According to r2SCAN, tetragonal TiOF [P4/mmm] has a density of 4.28 g/cm^3, an energy relative to competing phases of 0 meV/atom, an atomization energy per atom of 6.17 eV per atom and a density of states at the Fermi level of 0.38 per eV per atom. Experimentally, TiOF (rutile, P42/mnm) has a density of 4.22 g/cm³ (X-ray density, X-ray cell). At the r2SCAN level, rhombohedral Rb₂Sn₂O₃ [R-3m] shows a density of 4.64 g/cm^3, an energy relative to competing phases of -62 meV/atom and an atomization energy per atom of 3.93 eV per atom. At the r2SCAN+rVV10 level, trigonal ordered NiTe₀.₅S₁.₅ [P-3m1] shows a density of 5.46 g/cm^3, an energy relative to competing phases of 86 meV/atom, an atomization energy per atom of 3.92 eV per atom and a density of states at the Fermi level of 0.37 per eV per atom. At the r2SCAN level, rhombohedral AlTi₄N₅ [R-3m] shows a density of 5.17 g/cm^3, an atomization energy per atom of 6.44 eV per atom and a density of states at the Fermi level of 0.307 per eV per atom. At the r2SCAN+rVV10 level, Lu3AsSeS [Imm2] shows a density of 9.30 g/cm^3, an energy relative to competing phases of 13 meV/atom, an atomization energy per atom of 5.68 eV per atom and a density of states at the Fermi level of 0.35 per eV per atom. According to r2SCAN+rVV10, tetragonal Cs₂InBi [I4₁cd] has a density of 5.28 g/cm^3, an energy relative to competing phases of 81 meV/atom and an atomization energy per atom of 2.12 eV per atom. According to r2SCAN, rhombohedral ordered Hf₂In₀.₅Ga₀.₅C [R3m] has a density of 11.32 g/cm^3, an energy relative to competing phases of 105 meV/atom, an atomization energy per atom of 6.49 eV per atom and a density of states at the Fermi level of 0.43 per eV per atom. According to r2SCAN+U, rhombohedral Ag₄Mn₃O₈ [R32] has a density of 6.63 g/cm^3 and an energy relative to competing phases of 26 meV/atom. According to rev-vdW-DF2, LiMoOBrF4 [P1] has a density of 3.74 g/cm^3 and an energy relative to competing phases of 22 meV/atom. According to r2SCAN+U, rhombohedral Zn₇NiO₈ [R3m] has a density of 5.67 g/cm^3 and an energy relative to competing phases of 54 meV/atom. At the r2SCAN level, TlMoO4 [P-3] shows a density of 5.45 g/cm^3, an energy relative to competing phases of 20 meV/atom and an atomization energy per atom of 4.87 eV per atom. According to r2SCAN, orthorhombic TiNb₂Ga [Ama2] has a density of 7.46 g/cm^3, an atomization energy per atom of 5.35 eV per atom and a density of states at the Fermi level of 1.182 per eV per atom. At the r2SCAN+rVV10 level, cubic Ge₇Te₈ [Fm-3m] shows a density of 6.36 g/cm^3, an energy relative to competing phases of 59 meV/atom, an atomization energy per atom of 3.24 eV per atom and a density of states at the Fermi level of 0.38 per eV per atom. At the r2SCAN level, hexagonal VC [P6₃/mmc] shows a density of 5.79 g/cm^3, an atomization energy per atom of 6.68 eV per atom and a density of states at the Fermi level of 0.291 per eV per atom. Experimentally, VC (Fm-3m) has a density of 5.77 g/cm³ (specific gravity). Experimentally, VC (NaCl-type, Fm-3m) has a cohesive energy of 6.865 eV per atom. According to r2SCAN+rVV10, Y3SbTe6 [C2/m] has a density of 5.52 g/cm^3, an energy relative to competing phases of 37 meV/atom and an atomization energy per atom of 4.33 eV per atom. At the PBEsol level, HgZn10Tl [I41/amd] shows a density of 8.93 g/cm^3, an energy relative to competing phases of 36 meV/atom and a density of states at the Fermi level of 0.24 per eV per atom. At the r2SCAN level, trigonal ordered In₀.₇₅Ga₀.₂₅Se [P3m1] shows a density of 5.14 g/cm^3, an energy relative to competing phases of 21 meV/atom and an atomization energy per atom of 3.18 eV per atom. At the r2SCAN+rVV10 level, monoclinic Al₉Sb₇Te₃ [Cm] shows a density of 4.13 g/cm^3, an energy relative to competing phases of 21 meV/atom and an atomization energy per atom of 3.49 eV per atom. According to r2SCAN, trigonal Ti₂SnO₆ [P-31m] has a density of 5.33 g/cm^3, an energy relative to competing phases of 45 meV/atom and an atomization energy per atom of 6.09 eV per atom. At the r2SCAN level, tetragonal Fe₂Pd [P4/nmm] shows a density of 9.27 g/cm^3, an energy relative to competing phases of -4 meV/atom, an atomization energy per atom of 4.57 eV per atom and a density of states at the Fermi level of 0.52 per eV per atom. At the r2SCAN level, tetragonal Pt₂BiS [P4/nmm] shows a density of 13.18 g/cm^3, an energy relative to competing phases of 312 meV/atom, an atomization energy per atom of 4.25 eV per atom and a density of states at the Fermi level of 0.46 per eV per atom. According to r2SCAN, Th2S3-type Ti₂O₃ has a density of 5.30 g/cm^3, an energy relative to competing phases of -20 meV/atom and an atomization energy per atom of 6.74 eV per atom. Experimentally, Ti2O3 (R-3c) has a cohesive energy of 6.641 eV per atom (heats of formation). Experimentally, Ti2O3 (corundum type, R-3c) has a density of 4.59 g/cm³ (298 K). According to r2SCAN+U, triclinic Li₆CuV₂O₆F₃ [P-1] has a density of 3.84 g/cm^3 and an energy relative to competing phases of 91 meV/atom. According to r2SCAN, HfZrCu [I4mm] has a density of 9.74 g/cm^3, an energy relative to competing phases of -2 meV/atom, an atomization energy per atom of 5.46 eV per atom and a density of states at the Fermi level of 0.48 per eV per atom. At the r2SCAN level, tetragonal TiVTc₂ [P4/mmm] shows a density of 8.63 g/cm^3, an energy relative to competing phases of 9 meV/atom, an atomization energy per atom of 5.97 eV per atom and a density of states at the Fermi level of 0.70 per eV per atom. At the r2SCAN level, Ca2Hg11Pb5 [P-62m] shows a density of 11.33 g/cm^3, an energy relative to competing phases of 54 meV/atom, an atomization energy per atom of 1.44 eV per atom and a density of states at the Fermi level of 0.35 per eV per atom. At the r2SCAN+U+rVV10 level, 3R-CuFeO₂ shows a density of 5.54 g/cm^3 and an energy relative to competing phases of 10 meV/atom. As measured, it has a density of 5.41 g/cm³ (delafossite, natural mineral). At the LAK level, tetragonal LiY₃Se₄ [I4/mmm] shows a density of 5.04 g/cm^3 and a density of states at the Fermi level of 0.35 per eV per atom. According to r2SCAN+rVV10, Mn5Si3-type Y₅Si₃ has a density of 4.47 g/cm^3, an energy relative to competing phases of -53 meV/atom, an atomization energy per atom of 5.32 eV per atom and a density of states at the Fermi level of 0.51 per eV per atom. When Y5Si3 (P63/mcm) is measured, the density is 4.514 g/cm³ (X-ray). According to r2SCAN+U+rVV10, FeSb2O(O3)F11 [P1] has a density of 3.85 g/cm^3 and an energy relative to competing phases of 94 meV/atom. At the r2SCAN level, InGaTe2 [R3m] shows a density of 5.27 g/cm^3, an energy relative to competing phases of 25 meV/atom and an atomization energy per atom of 2.88 eV per atom. According to r2SCAN, cubic Ti₂Ni [Fd-3m] has a density of 5.78 g/cm^3, an energy relative to competing phases of -10 meV/atom, an atomization energy per atom of 4.95 eV per atom and a density of states at the Fermi level of 1.07 per eV per atom.